Q: What does r2SCAN+rVV10 give for MnCo3B2 (Fmm2) (remark: doubtful: the cell and its end members may not have kept one structure)?
A: The mixing enthalpy with respect to I4/mcm Mn2B and I4/mcm Co2B is -91.65 meV atom⁻¹.